formula, symmetry, case, method, remark, result
amorphous SiO2 with 4.1 OH per nm², -, "band of the Si-O stretch of OH bonded to Si (mixed with the motion of the slab's own bonds; the lower in wavenumber of 2 such; 4 modes per cell) at the reacting site before the step O-H* + SiMe3(NEt2) → O-SiMe2(NEt2)* + CH4, 1.5 nm² cell", DFT-PBEsol, "not checked against measurements; one small patch, and a learned potential made the glass", absolute IR intensity A per cell (E-field perpendicular to the surface) 230 km/mol
the reaction hfac* + HI* → Hhfac* + I* on Cu(111), -, "Hhfac: hexafluoroacetylacetone (enol), hfac: hexafluoroacetylacetonate", rev-vdW-DF2, "this method missed its lab check; the path may rise further; only an estimate, as no saddle converged", reaction barrier referenced to the separately adsorbed reactants 0.15 eV
zinc-blende BP, F-43m, Te on P's site, r2SCAN with HSE06 band edges + a hydrogenic model with r2SCAN's band mass, this method missed its lab check, (+/0) level relative to the valence band maximum 1.91 eV; (+/0) level's depth below the conduction band minimum 0.06 eV
HfZrO₄, Pc, "substitutional tungsten on the hafnium site adjacent to substitutional yttrium on the zirconium site, polar orthorhombic phase, Hf and Zr in alternate (001) planes, charge -1, spin 1, about C1 symmetry, nucleus: W with 7 O at 1.96 to 2.28 Å, part of the defect and with the most spin", r2SCAN on HSE06 geometries, "transition-metal guests' couplings missed their lab check; the orbital term is left out, and may be large; the isotropic part lacks core polarization; in a test radical the isotropic part was over 25% off the all-electron value", b(¹⁸³W) (hyperfine tensor with A∥ = a + 2b) 8.45 MHz
"hydroxylated hexagonal La2O3(0001), with 10.0 OH per nm²", -, "reaction O-H* + ZrCl4 → O-ZrCl3* + HCl (first ligand exchange), 1.20 nm² cell", rev-vdW-DF2//r2SCAN+rVV10, r2SCAN+rVV10 missed its lab check on barriers; a higher saddle may lie on the way, "activation energy referenced to an intermediate 0.85 eV; saddle-point energy relative to the separated reactants -2.67 eV; reverse reaction barrier measured from an intermediate 0.87 eV; overall reaction barrier, maximum energy rise from any state to a subsequent state, including product desorption 1.30 eV"
o-HfO₂, Pca2₁, "substitutional aluminum on the hafnium site adjacent to substitutional nitrogen on the oxygen site, charge +1, at a 3-fold site of O, C1 symmetry, local vibrational mode: the only one, mainly a stretch of O-N", DFT-r2SCAN, "its lab check passed, but had no case like this", vibrational frequency in the harmonic approximation 919 cm-1; harmonic vibrational frequency with the defect's ¹⁴N replaced by ¹⁵N 904 cm-1; harmonic vibrational frequency with ¹⁸O substituted for ¹⁶O at an O site 1.43 Å from the defect N atom 894 cm-1
Si-O cleavage by aqueous acetic acid in a SiF₃-OSi(OH)₃ cluster representing SiO₂, -, "3 additional explicit water molecules, 1 M etchant, associative mechanism", ωB97M-V/SMD//B3LYP-D4, this method missed its lab check, electronic energy of the reactant complex relative to the isolated reactants -51.6 kJ mol⁻¹; electronic energy of the first transition state (Si-O bond formation) relative to the separated reactants -48.5 kJ mol⁻¹; electronic energy of formation of the first intermediate (adduct) from the isolated reactants -52.0 kJ mol⁻¹; E_elec of the Si–O bond-forming transition state TS2 relative to the sum of the isolated reactant energies -28.6 kJ mol⁻¹; electronic energy ΔE of intermediate 2 (adduct) referenced to the free reactants -58.6 kJ mol⁻¹; electronic energy of TS3 (Si–O bond cleavage and H transfer) relative to separated reactants -20.0 kJ mol⁻¹
the reactant complex of the gas-phase reaction MoH2Cp2 + Si(OH)(CH3)(OSiH3)2 → MoH(OSi(CH3)(OSiH3)2)Cp2 + H2, -, singlet; second reactant: a molecular model of a silanol beside a methyl; surface modeled: a low-k organosilicate, PW6B95-D3(BJ)//ωB97X-D3(BJ), not checked against measurements, 298 K enthalpy referenced to the isolated reactants -53.9 kJ mol⁻¹
"bare, unpassivated (0001) surface of the α polymorph of Al₂O₃", -, "surface Al atom (bonded to 5 O; 0.7 Å below the adsorbate-free surface's top heavy atom) beside intact adsorbed SnCl4, θ = 0.73 nm⁻²", r2SCAN on r2SCAN+rVV10 geometries, "partly dissociated, with a bond stretched by over 18%; at best metastable, as a reacted form is lower", "net Bader charge of the aluminum atom in the ground state 2.48 e; Bader charge on Al in the core-hole state, including the charge of the hole 2.92 e"
Os, P6₃/mmc, "carbon diffusing interstitially, rate-limiting transition state for 3D diffusion, C adjacent to 3 Os", DFT-r2SCAN, "rough, from a coarse k-mesh", defect relaxation volume 10.6 Å³
clean monoclinic ZrO₂(-111) slab, -, "C atom (in C3H9OSi; bonded to 3 H and Si; one of 3 alike) of reacted SiMe3(OH) (split into C3H9OSi (on Zr) and H (on O)), θ = 0.75 nm⁻²", PBEsol ΔSCF on r2SCAN+rVV10 geometries, "its lab check passed, but had no case like this; other products may be lower", binding energy Eb of the carbon 1s level with respect to the vacuum level of the surface without adsorbates (calibrated to one measured line) 289.22 eV
"aqueous OH⁻ etching of the Si–Si bond in Si(NH₂)₃-SiH₃, a cluster model of Si-rich nitride", -, "3 additional explicit water molecules, 1 M etchant, associative mechanism", ωB97M-V/SMD//B3LYP-D4, this method missed its lab check; the change with temperature is unreliable, ΔG‡ at 80 °C (maximum rise in G from the reactants or any prior minimum) 69.7 kJ mol⁻¹; common logarithm of the transition-state theory (TST) rate per bond per second in 1 molar etchant at 80 °C 2.6
hydroxyl-terminated wurtzite ZnO(0001) with bridging OH at a surface density of 5.6 nm⁻², -, "surface Zn atom (bonded to 4 O, and to Cl of the adsorbate; 1.1 Å below the adsorbate-free surface's top heavy atom) beside intact adsorbed HfCl4, θ = 0.92 nm⁻²", r2SCAN ΔSCF on r2SCAN+rVV10 geometries, "its lab check passed, but had no case like this; the slab has an unscreened polarization field; a bond of the surface opens", final-state (screening) contribution to the Zn 2p3/2 binding energy shift from the substrate line 0.23 eV
hexagonal GaN, -, "substitutional manganese on the gallium site adjacent to substitutional scandium on the gallium site, spin-3/2 center with charge +1, near-Cs symmetry", DD-PBE0 on HSE06 geometries, -, total spin-up minus spin-down population of the Ga atoms 0.10 electrons; total spin-up minus spin-down population of the Mn atoms 2.95 electrons; total spin-up minus spin-down population of the N atoms -0.06 electrons; total spin-up minus spin-down population of the Sc atoms 0.01 electrons
bare 4H-SiC(11-20), -, "surface C atom (bonded to H and 3 Si; 0.1 Å below the adsorbate-free surface's top heavy atom) beside reacted acetic acid (split into C2H3O2 (on C and Si) and H (on C)), coverage 0.93 per nm²", r2SCAN on r2SCAN+rVV10 geometries, other products may be lower, "net Bader charge of the carbon atom in the ground state -2.16 e; Bader charge on C in the core-hole state, including the charge of the hole -2.07 e"
clean anatase TiO₂(101) surface, -, "ordered monolayer of the alcohol C8H18O (R-OH → RO* + H*, R = octyl, H* on a surface anion), 3.45 molecules per square nanometre, with 2 in the computational cell", optB88-vdW on rev-vdW-DF2 geometries, "this kind of calculation missed its lab check; such changes were mostly too negative; protons moved, so the layer isn't quite the equation's product", "change in work function after coating, taken as the vacuum-level step with band bending neglected -1.83 eV"